Within PBEsol, randomly placed V vacancies in hexagonal VSi2 (P6222) (concentration 10% on the vanadium sublattice, 3.2 per 100 sites overall) is found to have a shortest distance from V to the nearest V of 3.04 Å, a shortest distance from V to the nearest Si of 2.45 Å and a shortest distance from Si to the nearest Si of 2.40 Å.